crystal, space group, theory, density of states within about 0.2 eV of the Fermi level [states/eV per atom]
YScAu2Ge2, "P3m1, #156", BEEF-vdW, 0.279